Simulation summary

Calculations on Ba2HfTe4 (I4/mmm) (+0.8% biaxial strain in the (001) plane) with GGA-PBE yield a computed E$_{g}$ of 0.00 eV.
With LDA, we obtain for AgH$_{2}$AlCO$_{5}$ (Imma, #74) an average volume per atom of 9.5 Å3/atom.
Calculations on ordered Ga$_{0.75}$Al$_{0.25}$N (Pm, #6) (-1% biaxial strain in the (001) plane) with revTPSS yield an average electron effective mass of 0.19 mₑ.
Calculations on an atomically thin sheet of GeP (+1% biaxial strain in its plane) with LDA yield a computed lowest direct band-gap energy E$_{dir}$ of 1.679 eV.
Calculations on AlB2-type B$_{2}$Ho (+2% biaxial strain in the (0001) plane) with GGA-PBE yield an average band velocity magnitude at E$_{F}$ of 2.695 10⁵ m/s, a largest local magnetic moment (spin contribution) of 3.785 μ_B, a strain energy per atom of 10.53 meV/atom and an average in-plane normal stress (+ tensile, − compressive) of 6.936 GPa.
Calculations on CCr$_{2}$N (P-6m2, #187) (-1.5% uniaxial strain along [0001]) with GGA-PBE yield a unit-cell parameter a of 2.707 Å, a c-axis length of 10.24 Å, a density of 6.641 g/cm3, a mean nearest-neighbour (NN) spacing of 2.017 Å, a shortest C–neighbor distance in the first coordination shell of 2.023 Å and a distance from C to its farthest first-shell neighbor of 2.024 Å.
With GGA-PBE, we obtain for ordered Cd$_{0.125}$Zn$_{0.875}$Te (R3m, #160) (+2% biaxial strain in the (0001) plane, other dimensions held) a mean nearest-neighbour (NN) spacing of 2.705 Å, a shortest Te–neighbor distance in the first coordination shell of 2.688 Å and a distance from Te to its farthest first-shell neighbor of 2.869 Å.
Calculations on AuC$_{2}$CrO$_{6}$ (R-3, #148) with LDA yield a computed E$_{g}$ of 1.06 eV.
With r²SCAN, we obtain for PbS$_{2}$ (I4/mcm, #140) (-0.5% biaxial strain in the (100) plane) a c-axis length of 7.515 Å, a density of 6.335 g/cm3, a mean nearest-neighbour (NN) spacing of 2.407 Å, a shortest S–neighbor distance in the first coordination shell of 2.070 Å, a distance from S to its farthest first-shell neighbor of 2.070 Å and a strain along the (100) plane normal of 0.581 %.
Calculations on InScAl2O6 (P21/c) (+1% biaxial strain in the (001) plane, other dimensions held) with r²SCAN yield a computed E$_{g}$ of 2.61 eV.
With PET-MAD-S 1.6+D3(BJ) (machine-learned potential), we obtain for GaSb (-1% biaxial strain in the (001) plane) a strain energy per atom of 1.317 meV/atom and an average in-plane normal stress (+ tensile, − compressive) of -0.773 GPa.
With GGA-PBE, we obtain for Ba$_{2}$NbO$_{6}$Zr (P4/mmm, #123) (+2% uniaxial strain along [100], other dimensions held) a mean nearest-neighbour (NN) spacing of 2.250 Å, a shortest O–neighbor distance in the first coordination shell of 2.038 Å and a distance from O to its farthest first-shell neighbor of 2.142 Å.
Calculations on GaSc2N3 (P-3m1) with B3LYP yield a computed lowest direct band-gap energy E$_{dir}$ of 3.635 eV.
Calculations on Hf$_{2}$IPSn$_{2}$ (P4mm, #99) with GGA-PBE yield a G$_{VRH}$ of 31.33 GPa, a Young's modulus (Voigt–Reuss–Hill average) of 84.13 GPa, a stiffness matrix element C11 of 139.0 GPa, a stiffness matrix element C12 of 69.06 GPa, a stiffness matrix element C13 of 50.02 GPa and a stiffness matrix element C33 of 188.4 GPa.
Calculations on Cd$_{3}$Ni$_{4}$Si$_{3}$ (Pm, #6) with LDA yield a density of states N(E) averaged over approximately E$_{F}$ ± 0.2 eV of 0.276 states/eV per atom.
With GGA-PBEsol, we obtain for MoFeSn (P63/mmc) (-1% biaxial strain in the (0001) plane) a strain along the (0001) plane normal of 0.737 %.
Calculations on ordered In$_{0.5}$Ga$_{0.5}$S$_{0.5}$Se$_{0.5}$ (P-6m2, #187) with SevenNet-0+D3(BJ) (machine-learned potential) yield a lowest zone-center optical phonon frequency (negative if imaginary) of 17.95 cm^-1.
With GGA-PBE, we obtain for LuO$_{6}$ScY$_{2}$ (P3m1, #156) a computed lowest direct band-gap energy E$_{dir}$ of 4.158 eV.
With GGA-PBEsol, we obtain for FeNiO$_{2}$ (C2/m, #12) (-0.5% uniaxial strain along [010]) (remark: doubtful: the average over energy may be far from the value at the Fermi level itself, and can even change the other way) a density of states N(E) averaged over approximately E$_{F}$ ± 0.4 eV of 0.724 states/eV per atom.
With rVV10, we obtain for PdSSe (Pca2$_{1}$, #29) a unit-cell parameter a of 7.590 Å, a length of lattice vector b of 5.853 Å, a c-axis length of 5.759 Å, a density of 5.646 g/cm3, a mean nearest-neighbour (NN) spacing of 2.321 Å and a shortest Pd–neighbor distance in the first coordination shell of 2.386 Å.
Calculations on Zr2S3Te (P3m1) (-3% biaxial strain in the (0001) plane) with PBE+D3(BJ) yield a strain along the (0001) plane normal of 1.359 %.
Calculations on B$_{3}$Ni$_{2}$Tm$_{5}$ (R-3m, #166) with GGA-PBE yield a formation enthalpy of 0.06 eV/atom.
Calculations on ScPb2TaO6 (Pmm2) with GGA-PBE yield a lowest zone-center optical phonon frequency (negative if imaginary) of -76.76 cm^-1 and an average electronic part of the relative permittivity of 6.155.
With PET-OMat-S (machine-learned potential), we obtain for BaCrSb2 (I4/mmm) an average volume per atom of 31.2 Å3/atom.